{"compound": "LaTmSc2O6", "space_group": "Pmc21", "system": "(100) surface", "method": "r²SCAN", "E_surf [J/m2]": 1.35}
{"compound": "Bi2AsTe2SI3", "space_group": "P3m1", "system": "(11-20) surface", "method": "r2SCAN+rVV10", "E_surf [J/m2]": 0.41}
{"compound": "Sr2EuMgSi2O8", "space_group": "P21/c", "system": "temperature: 300, mass of: Eu, mass: 87.6", "method": "Boltzmann equation in r2SCAN, with Eu's mass set to 87.6", "remark": "without scattering by spins", "orientation-averaged phonon thermal conductivity at 300 K from the Boltzmann transport equation using r²SCAN and a modified mass for one element [W m-1 K-1]": 1.66, "r2SCAN Boltzmann-transport lattice thermal conductivity κl along the best-conducting direction at 300 K after mass substitution on one element [W m-1 K-1]": 1.73, "lattice thermal conductivity along the least conductive direction at 300 K (BTE, r2SCAN, one element's atomic mass modified) [W m-1 K-1]": 1.56, "κ_lat anisotropy ratio (max/min) at 300 K from the r2SCAN phonon BTE with mass substitution on a single element": 1.11, "direction-averaged κL at 300 K without isotope scattering (r2SCAN phonon BTE, modified atomic mass for one element) [W m-1 K-1]": 1.66, "BTE-calculated LTC along the a axis at 300 K using r2SCAN with one element assigned a different mass [W m-1 K-1]": 1.68}
{"compound": "KCuS", "space_group": "Cmcm", "method": "r2SCAN+rVV10", "net magnetization [μ_B/atom]": 0.00}
{"compound": "Nb2SiTe4", "space_group": "P21/c", "system": "temperature: 300, mass of: Si, mass: 118.7", "method": "Boltzmann equation in r2SCAN+rVV10, with Si's mass set to 118.7", "orientation-averaged phonon thermal conductivity at 300 K from the Boltzmann transport equation using r²SCAN and a modified mass for one element [W m-1 K-1]": 9.88, "r2SCAN Boltzmann-transport lattice thermal conductivity κl along the best-conducting direction at 300 K after mass substitution on one element [W m-1 K-1]": 14.94, "lattice thermal conductivity along the least conductive direction at 300 K (BTE, r2SCAN, one element's atomic mass modified) [W m-1 K-1]": 1.55, "κ_lat anisotropy ratio (max/min) at 300 K from the r2SCAN phonon BTE with mass substitution on a single element": 9.61, "direction-averaged κL at 300 K without isotope scattering (r2SCAN phonon BTE, modified atomic mass for one element) [W m-1 K-1]": 10.05, "average frequency-normalised phonon broadening at 300 K from Boltzmann transport in r2SCAN with a modified mass for one element [%]": 0.85}
{"compound": "HfTaCo", "space_group": "P4/mbm", "method": "r²SCAN", "net magnetization [μ_B/atom]": 0.00}
{"compound": "Li2O", "space_group": "Fm-3m", "method": "r²SCAN", "calculated bandgap energy [eV]": 5.77, "lab value": "band gap = 8.0 eV (single crystal)"}
{"compound": "BaW6O12", "space_group": "R-3", "system": "temperature: 300, mass of: Ba, mass: 24.3", "method": "Boltzmann equation in r2SCAN, with Ba's mass set to 24.3", "relative coherence contribution to the lattice thermal conductivity at 300 K (BTE, r2SCAN, one element's mass changed) [%]": 3.74, "four-phonon contribution to the total scattering rate of heat-carrying phonons at 300 K with one element's mass modified (BTE, r2SCAN) [%]": 3.2, "κ-weighted median phonon MFP at 300 K with mass substitution on one element (Boltzmann transport, r2SCAN meta-GGA) [nm]": 75.0, "BTE-calculated LTC along the a axis at 300 K using r2SCAN with one element assigned a different mass [W m-1 K-1]": 4.93, "b-direction κph at 300 K from the Peierls–Boltzmann equation at the r²SCAN level, with one element assigned a different atomic mass [W m-1 K-1]": 4.93, "lattice thermal conductivity along the c axis at 300 K (BTE, r2SCAN, one element's mass modified) [W m-1 K-1]": 7.29}
{"compound": "Li3Pb2Lu3Te8", "space_group": "P2/m", "method": "r2SCAN+rVV10", "net magnetization [μ_B/atom]": 0.00}
{"compound": "TaV2O4F2", "space_group": "P42/mnm", "method": "r²SCAN", "net magnetization [μ_B/atom]": 0.56}
{"compound": "AlC2P", "space_group": "P-4m2", "method": "r²SCAN", "Debye-averaged speed of sound [km/s]": 7.89, "highest acoustic velocity v_max over all propagation directions [km/s]": 12.58, "lowest elastic wave velocity along any direction [km/s]": 5.14, "longitudinal acoustic impedance of the polycrystalline aggregate [MRayl]": 37.7, "amorphous limit of the lattice thermal conductivity at 300 K from the Cahill model [W m-1 K-1]": 1.70}
{"compound": "MgTaN2", "space_group": "P63/mmc", "method": "r²SCAN", "remark": "the magnetic order is undecided", "net magnetization [μ_B/atom]": 0.18}
{"compound": "KNaSi2O5", "space_group": "P21/c", "method": "r2SCAN+rVV10", "calculated bandgap energy [eV]": 5.37}
{"compound": "Ag2CdBi", "space_group": "Pmm2", "method": "r2SCAN+rVV10", "ρ_calc [g cm⁻³]": 10.20, "energy above the convex hull of competing phases [meV per atom]": 126, "E_coh [eV atom⁻¹]": 2.47, "total density of states (TDOS) at EF [per eV per atom]": 0.29}
{"compound": "MgGa2Te2Se2", "space_group": "C2", "system": "wavelength: 430, thickness: 400, diameter: 20, bias: 0.8, gap: HSE06, bands: semilocal", "method": "HSE06, with r2SCAN's spin-orbit correction", "calculated photodiode band gap [eV]": 2.23}
{"compound": "Nb2VO6", "space_group": "P42/mnm", "method": "r2SCAN+U+rVV10", "calculated bandgap energy [eV]": 0.31}
{"compound": "KFe2Al3Te2", "space_group": "P2/c", "method": "r²SCAN", "net magnetization [μ_B/atom]": 0.00}
{"compound": "V2MoTc", "space_group": "Fm-3m", "method": "r²SCAN", "G [GPa]": 108, "elastic modulus (E) [GPa]": 283}
{"compound": "YSiAsO6", "space_group": "P312", "method": "DD-r2SCANH with spin-orbit coupling", "calculated bandgap energy [eV]": 7.90}
{"compound": "ilmenite NiTiO3", "space_group": "R-3", "method": "Meep, on r2SCAN+U with the gap of HSE06", "wire-grid ER (193 nm) [dB]": 34.0, "wire grid polariser transmission at 193 nm [%]": 27}
{"compound": "K4CuIn5Se10", "space_group": "P-1", "method": "r2SCAN+rVV10, an upper bound", "polar well depth [meV per atom]": 0.0, "polarisation switching energy barrier Eb [meV per atom]": 0.0}
{"compound": "MgZn3Be4Te8", "space_group": "P-4", "system": "(100) surface", "method": "r²SCAN", "E_surf [J/m2]": 0.54}
{"compound": "BiCuSe2", "space_group": "Pnma", "system": "temperature: 600, bands: hse06, carriers: electrons, doping: 19", "method": "phonons at Γ and the response to a field (r2SCAN+rVV10)", "relative permittivity εr (static, AMSET input)": 29.3, "effective polar optical phonon energy ħω_po [meV]": 15}
{"compound": "LiCa4GaAs4", "space_group": "P21", "method": "HSE", "calculated bandgap energy [eV]": 1.69}
{"compound": "Pd5ZnS", "space_group": "P4/mmm", "method": "r²SCAN", "G [GPa]": 51, "elastic modulus (E) [GPa]": 138}
{"compound": "BaNi2P8", "space_group": "Fm-3m", "method": "r²SCAN", "formation energy [eV atom⁻¹]": -0.34}
{"compound": "Eu2AgInAs2H2", "space_group": "P-4m2", "method": "r²SCAN", "G [GPa]": 26, "elastic modulus (E) [GPa]": 66}
{"compound": "Fe4Ni3Cu", "space_group": "I4/mmm", "method": "GGA-PBEsol", "e-ph-limited resistivity at 300 K, minimised over current direction [uOhm cm]": 3.24, "mean spin polarisation of the phonon-limited current [%]": 85, "magnitude of the mean phonon-limited current spin polarization [%]": 85, "maximum current spin polarization in any direction (electron–phonon scattering only) [%]": 85}
{"compound": "Be2GeSiN4", "space_group": "Pc", "method": "r²SCAN", "largest principal value of the r2SCAN BTE lattice thermal conductivity tensor at 300 K [W m-1 K-1]": 77.21}
{"compound": "MgGa6Al5Nb3O24", "space_group": "Cm", "method": "HSE", "calculated smallest valence-to-conduction band separation at the same k-point [eV]": 2.10}
{"compound": "CdZnP4", "space_group": "P41", "method": "HSEsol", "net magnetization [μ_B/atom]": 0.00}
{"compound": "Mg5Al6O14", "space_group": "P-1", "method": "r²SCAN", "ρ_calc [g cm⁻³]": 3.59, "energy above the convex hull of competing phases [meV per atom]": 35, "E_coh [eV atom⁻¹]": 5.97}